compound	space group	case	theory	result
Bi2Co2Cu3Ag	R3m	-	DFT (PBEsol)	formation energy per atom 0.34 eV per atom
15R-zinc sulfide	-	external pressure of 6 GPa	DFT (PBEsol)	relative volume variation -6.387 %
barium vanadium sulfide (BaVS3)	P63/mmc	applied [0001]–[1-100] shear of +1.5%	optB88-vdW	near-Fermi-level density of states (DOS, window half-width ≈ 0.2 eV) 0.709 states/eV per atom; spin polarization near the Fermi level 81.30 %; maximum local spin moment 0.753 μB
AgHf2	Fmmm	-	DFT (PBEsol)	theoretical energy band gap 0.00 eV